r2SCAN with HSE06 band edges run on Bi12O20Ti (I23), Sn on the Bi site finished: 0–0 transition energy for hole capture starting from charge state -1 = 1.79 eV
r2SCAN with HSE06 band edges run on B-tantalum pentoxide, Cr interstitial finished: ZPL (e⁻ capture at q = +4) = 3.32 eV, reorganization energy for electron capture by the q = +4 defect = 1.09 eV, average vibrational quantum for electron capture by a centre of charge +4 = 73 meV, emission peak energy for radiative electron capture in charge state +4 = 2.22 eV, PL band width W(300 K) for electron capture by the +4 state = 0.71 eV
r2SCAN+rVV10 with HSE06 band edges run on BiO(NO3) (bismuthyl nitrate) (Pcca), Cl on the O site, 4c lattice site at (0, 0.51, 0.25) in reduced coordinates finished: ZPL (e⁻ capture at q = 0) = 2.10 eV
r2SCAN with HSE06 band edges run on CuAu-ordered In0.5Ga0.5P (P-4m2), Ce on the In site (remark: further charges may be stable) finished: ZPL (e⁻ capture at q = +1) = 1.48 eV, reorganization energy for electron capture by the q = +1 defect = 0.15 eV, average vibrational quantum for electron capture by a centre of charge +1 = 29 meV, emission peak energy for radiative electron capture in charge state +1 = 1.33 eV, PL band width W(300 K) for electron capture by the +1 state = 0.22 eV
r2SCAN with HSE06 band edges run on Hf3ZrO8 (P1), Nb on Hf's site, site 1a at 0 0.5 0.44 finished: 0–0 transition energy for hole capture starting from charge state 0 = 3.96 eV, ΔEb (classical, nonradiative hole capture, q = 0) = 2.65 eV
hybrid DFT (HSE06) run on Al7BN8 (Cm), N antisite on the Al site, Wyckoff 4b, (x, y, z) = (0.26, 0.25, 0.51) finished: ZPL (e⁻ capture at q = +1) = 2.59 eV, reorganization energy for electron capture by the q = +1 defect = 0.96 eV, average vibrational quantum for electron capture by a centre of charge +1 = 79 meV, lower bound to the Huang-Rhys S factor for electron capture at a centre in charge state +1 = 12.2, classical barrier height Eb for radiationless electron capture at defect charge +1 = 0.69 eV, emission peak energy for radiative electron capture in charge state +1 = 1.63 eV
r2SCAN+rVV10 with HSE06 band edges run on β-vanadium pentoxide, N on the O site, Wyck. 2e, frac. coords [0.44, 0.25, 0.32] finished: ZPL (e⁻ capture at q = 0) = 1.45 eV, reorganization energy for electron capture by the q = 0 defect = 0.78 eV, average vibrational quantum for electron capture by a centre of charge 0 = 74 meV, lower bound to the Huang-Rhys S factor for electron capture at a centre in charge state 0 = 10.5, classical barrier height Eb for radiationless electron capture at defect charge 0 = 0.15 eV, emission peak energy for radiative electron capture in charge state 0 = 0.67 eV
r2SCAN with HSE06 band edges run on LuTaO4 (lutetium tantalate) (I41/a), W on the Ta site finished: 0–0 transition energy for hole capture starting from charge state 0 = 4.09 eV, reorganization energy for hole capture by the q = 0 defect = 0.99 eV, mean energy of the phonons coupled to hole capture by a centre of charge 0 = 81 meV, ΔEb (classical, nonradiative hole capture, q = 0) = 2.42 eV, photoluminescence peak energy for radiative recombination of a valence-band hole with the defect in charge state 0 = 3.10 eV, emission bandwidth at 300 K for hole capture by a center of charge 0 = 0.70 eV
r2SCAN with HSE06 band edges run on bixbyite indium oxide, Ba on the In site, position 8a, x/a = 0, y/b = 0, z/c = 0 finished: ZPL (e⁻ capture at q = 0) = 1.58 eV, reorganization energy for electron capture by the q = 0 defect = 0.87 eV, average vibrational quantum for electron capture by a centre of charge 0 = 50 meV, lower bound to the Huang-Rhys S factor for electron capture at a centre in charge state 0 = 17.6, classical barrier height Eb for radiationless electron capture at defect charge 0 = 0.14 eV, emission peak energy for radiative electron capture in charge state 0 = 0.70 eV
r2SCAN with HSE06 band edges run on As2GeO4 (P21/c), Se on the As site, Wyck. 4e, frac. coords [0.38, 0.14, -0.0] finished: 0–0 transition energy for hole capture starting from charge state 0 = 2.04 eV
hybrid DFT (HSE06) run on zinc-blende Ge0.5Si0.5 (F-43m), Cu on the Si site finished: ZPL (e⁻ capture at q = 0) = 0.75 eV, reorganization energy for electron capture by the q = 0 defect = 0.17 eV, average vibrational quantum for electron capture by a centre of charge 0 = 30 meV, emission peak energy for radiative electron capture in charge state 0 = 0.57 eV, PL band width W(300 K) for electron capture by the 0 state = 0.23 eV
r2SCAN with HSE06 band edges run on double perovskite NdO6Sr2Ta, W on the Ta site (remark: further charges may be stable) finished: 0–0 transition energy for hole capture starting from charge state 0 = 4.14 eV